Simulation summary

PET-OMat-S (machine-learned potential) run on ordered KPt2Se0.5S2.5 (Cm) finished: modulus of rigidity (Hill average) = 14.74 GPa, Hill-averaged Young's modulus = 38.26 GPa, Hill-averaged Poisson ratio = 0.298, polycrystalline longitudinal sound velocity = 2.868 km s⁻¹, polycrystalline transverse sound velocity = 1.539 km s⁻¹, θ_D from elastic constants = 176.4 K
MACE-MPA-0 (machine-learned potential) run on Mn2Fe5Pd3 (P2/m) finished: modulus of rigidity (Hill average) = 66.91 GPa, Hill-averaged Young's modulus = 170.3 GPa, Hill-averaged Poisson ratio = 0.273, polycrystalline longitudinal sound velocity = 4.880 km s⁻¹, polycrystalline transverse sound velocity = 2.728 km s⁻¹, θ_D from elastic constants = 383.7 K
PET-OMat-S (machine-learned potential) run on ordered NaIn0.5Al0.5S2 (I-4), with the lattice vectors of Na2InAlSe4 finished: modulus of rigidity (Hill average) = 13.81 GPa, Hill-averaged Young's modulus = 32.76 GPa, single-crystal elastic constant C11 = 37.75 GPa, single-crystal elastic constant C12 = 3.80 GPa, single-crystal elastic constant C13 = 12.70 GPa, single-crystal elastic constant C33 = 23.44 GPa
MACE-MPA-0 (machine-learned potential) run on Ta2NbW8 (C2/m) finished: modulus of rigidity (Hill average) = 124.6 GPa, Hill-averaged Young's modulus = 332.4 GPa, Hill-averaged Poisson ratio = 0.334, polycrystalline longitudinal sound velocity = 5.340 km s⁻¹, polycrystalline transverse sound velocity = 2.667 km s⁻¹, θ_D from elastic constants = 349.2 K
PET-MAD-S 1.6 (machine-learned potential) run on Cd2HfZrN4 (P2/m), on the lattice of Mg2HfZrN4 finished: modulus of rigidity (Hill average) = 132.9 GPa, Hill-averaged Young's modulus = 347.3 GPa, Hill-averaged Poisson ratio = 0.307, polycrystalline longitudinal sound velocity = 6.872 km s⁻¹, polycrystalline transverse sound velocity = 3.627 km s⁻¹, θ_D from elastic constants = 537.7 K
PET-MAD-S 1.6 (machine-learned potential) run on MgSn2Sb2 (R-3m) finished: modulus of rigidity (Hill average) = 23.22 GPa, Hill-averaged Young's modulus = 58.77 GPa, single-crystal elastic constant C11 = 81.54 GPa, single-crystal elastic constant C12 = 25.57 GPa, single-crystal elastic constant C13 = 27.88 GPa, single-crystal elastic constant C33 = 55.79 GPa
Stillinger-Weber (force field) run on Cd6S2SeTe3 (P3m1) finished: modulus of rigidity (Hill average) = 25.57 GPa, Hill-averaged Young's modulus = 65.21 GPa, single-crystal elastic constant C11 = 81.33 GPa, single-crystal elastic constant C12 = 31.79 GPa, single-crystal elastic constant C13 = 29.50 GPa, single-crystal elastic constant C33 = 91.65 GPa
MACE-MPA-0 (machine-learned potential) run on ZnSiBiSb (I212121) finished: modulus of rigidity (Hill average) = 15.08 GPa, Hill-averaged Young's modulus = 40.88 GPa, Hill-averaged Poisson ratio = 0.355, polycrystalline longitudinal sound velocity = 3.366 km s⁻¹, polycrystalline transverse sound velocity = 1.595 km s⁻¹, θ_D from elastic constants = 172.5 K
vdW-DF2 run on RbTlHg2Sb2 (P-3m1), with the lattice vectors of CsTlHg2Sb2 finished: modulus of rigidity (Hill average) = 8.06 GPa, Hill-averaged Young's modulus = 20.55 GPa, single-crystal elastic constant C11 = 38.08 GPa, single-crystal elastic constant C12 = 18.60 GPa, single-crystal elastic constant C13 = 6.91 GPa, single-crystal elastic constant C33 = 15.61 GPa
PET-OMat-S (machine-learned potential) run on SrPdAl3 (I4mm) finished: modulus of rigidity (Hill average) = 30.73 GPa, Hill-averaged Young's modulus = 79.98 GPa, single-crystal elastic constant C11 = 102.7 GPa, single-crystal elastic constant C12 = 37.89 GPa, single-crystal elastic constant C13 = 55.12 GPa, single-crystal elastic constant C33 = 105.9 GPa
MACE-MPA-0 (machine-learned potential) run on Fe2P-type Pt2Ge (P-62m) finished: modulus of rigidity (Hill average) = 27.81 GPa, Hill-averaged Young's modulus = 79.61 GPa, single-crystal elastic constant C11 = 233.6 GPa, single-crystal elastic constant C12 = 191.8 GPa, single-crystal elastic constant C13 = 175.7 GPa, single-crystal elastic constant C33 = 203.7 GPa
SevenNet-0 (machine-learned potential) run on ordered CdS0.8Te0.2 (I-4) finished: modulus of rigidity (Hill average) = 12.26 GPa, Hill-averaged Young's modulus = 33.72 GPa, single-crystal elastic constant C11 = 58.91 GPa, single-crystal elastic constant C12 = 37.07 GPa, single-crystal elastic constant C13 = 40.40 GPa, single-crystal elastic constant C33 = 53.33 GPa
PET-OMat-S (machine-learned potential) run on Pd2AgSn (P4/mmm) finished: modulus of rigidity (Hill average) = 32.26 GPa, Hill-averaged Young's modulus = 88.93 GPa, single-crystal elastic constant C11 = 160.9 GPa, single-crystal elastic constant C12 = 85.41 GPa, single-crystal elastic constant C13 = 113.5 GPa, single-crystal elastic constant C33 = 154.2 GPa
PET-MAD-S 1.6 (machine-learned potential) run on TiPd2Ag4 (C2/m) finished: modulus of rigidity (Hill average) = 39.92 GPa, Hill-averaged Young's modulus = 107.2 GPa, Hill-averaged Poisson ratio = 0.343, polycrystalline longitudinal sound velocity = 4.082 km s⁻¹, polycrystalline transverse sound velocity = 1.995 km s⁻¹, θ_D from elastic constants = 262.7 K
PET-MAD-S 1.6 (machine-learned potential) run on KCdFBrCl (P1) finished: modulus of rigidity (Hill average) = 5.02 GPa, Hill-averaged Young's modulus = 13.57 GPa, highest Γ-point phonon frequency of the simulation cell = 390.1 cm-1, total energy with respect to the Pm configuration with 57% unlike-atom pairs = 0.587 meV per atom, Hill-averaged Poisson ratio = 0.351, polycrystalline longitudinal sound velocity = 2.489 km s⁻¹
SevenNet-l3i5 (machine-learned potential) run on ordered In0.5Al0.5Se (C2/c) (remark: doubtful: it relaxed to a cell whose proportions differ from the given one's by over 8%) finished: modulus of rigidity (Hill average) = 8.76 GPa, Hill-averaged Young's modulus = 21.62 GPa, Hill-averaged Poisson ratio = 0.234, polycrystalline longitudinal sound velocity = 2.372 km s⁻¹, polycrystalline transverse sound velocity = 1.397 km s⁻¹, θ_D from elastic constants = 152.3 K